Calculated properties

moissanite-6H (SiC), P63mc symmetry prior to optimization / DFT-PBE (remark: doubtful: it includes the strain energy of another functional's geometry) / energy relative to the R3m structure -0.02 meV/atom